Mg3SeS2 (space group Pm, #6) / r²SCAN+rVV10 (remark: doubtful: it includes the strain energy of another functional's geometry) / energy of mixing from MgSe and MgS in the R3m structure 7.664 meV/atom